[HSE] near-interface oxygen vacancy in a-SiO₂/a-InGaZnO₄, 3.1 Å from interface 2 in a-InGaZnO₄, coordinated by 1 Ga, 1 In and 1 Zn (remark: one site in one model; the glass itself may hold the carrier; not converged with the cell's size; a lower structure may be missing; this method missed its lab check): Et − Ev (+2/0), a-InGaZnO₄ = 2.35 eV, conduction band minimum of amorphous InGaZnO₄ minus the (+2/0) charge transition level = 0.27 eV, Et − Ev (+2/0), a-SiO₂ = 3.52 eV, conduction band minimum of amorphous SiO₂ minus the (+2/0) charge transition level = 3.95 eV
[HISS] interstitial H near the a-Al₂O₃/a-InGaZnO₄ interface, 0.1 Å from interface 2 in a-Al₂O₃, bonded to 1 O for q = +1 and to 1 Ga for q = -1 (remark: one site in one model; one charge is only metastable; the H stays a proton, with its electrons on the stack's own atoms; its depth differs with its charge; the same calculation in HSE06 missed its lab check): Et − Ev (+1/0), a-InGaZnO₄ = 5.90 eV
[HSE] O-deficient site (V_O) with 2 H added, close to the a-HfO₂/a-InGaZnO₄ interface, 0.0 Å deep in a-HfO₂, measured from interface 1 (remark: one site in one model; one charge is only metastable; the glass itself may hold the carrier; the passivant doesn't stay bonded at the defect; the defect moves or rebonds away from this site; includes a wider rearrangement of the stack; this method missed its lab check): Et − Ev (+3/+2), a-InGaZnO₄ = 2.63 eV